Within r2SCAN, Ga2Pd3Y [P63/mmc, No. 194] is found to have a volume-normalised absorption cross-section of a small spherical particle in water over 400–700 nm of 27 μm²/μm³ and a volume-normalised absorption cross-section of a small spherical particle in water over 700–1350 nm of 5.3 μm²/μm³.

Within r2SCAN, B2O6RhSr [R-3, No. 148] is found to have an electric field gradient (EFG) Vzz at boron nuclei of 2.72 ×10²¹ V/m², a ηQ(B) of 0.00, a B NQCC (absolute value) of 2.67 MHz, a highest nuclear quadrupole resonance frequency of boron of 1.34 MHz, an electric field gradient (EFG) Vzz at oxygen nuclei of 8.54 ×10²¹ V/m² and a ηQ(O) of 0.75.

SrMg2Ge [P4/nmm] was studied in r2SCAN, where its intensity reflection coefficient at 450 nm equals 56 %, its intensity reflection coefficient at 550 nm equals 53 %, its intensity reflection coefficient at 633 nm equals 44 % and its intensity reflection coefficient at 650 nm equals 43 %.

Within r2SCAN, FeCo4 [C2/m] (remark: metallic, and in good metals electrons carry most of the heat) is found to have a B/G of 1.87, a longitudinal sound velocity of 6.32 km/s, a transverse wave speed cT of 3.53 km/s, an average sound velocity of 3.93 km/s, a θD of 524 K and a κL,min of 1.5 W/mK.

D019 Mg3Sn was studied in r2SCAN, where its Sn 5s orbital occupancy per atom equals 1.8, its occupied Sn 5s band center relative to the Fermi level equals -7.63 eV, its Sn 5p orbital occupancy per atom equals 4.2 and its occupied Sn 5p band center relative to the Fermi level equals -2.94 eV.

Within r2SCAN, LaSc5Rh4 [P4/mmm] is found to have a resistivity–mean free path product along the worst axis of 77.5 ×10⁻¹⁶ Ω m².

Cu6ScZr [Pmm2, No. 25] was studied in r2SCAN, where its electric field gradient (EFG) Vzz at scandium nuclei equals 1.54 ×10²¹ V/m², its ηQ(Sc) equals 0.20, its Sc NQCC (absolute value) equals 8.18 MHz, its highest nuclear quadrupole resonance frequency of scandium equals 1.74 MHz, its electric field gradient (EFG) Vzz at zirconium nuclei equals 4.19 ×10²¹ V/m² and its ηQ(Zr) equals 0.34.

Within r2SCAN+U+rVV10, Cl6InRb2Ti [P21/c, No. 14] is found to have a fully spin-polarised energy range at the top of the valence band of 0.19 eV and an opposite-spin CBM relative to the overall CBM of 0.62 eV.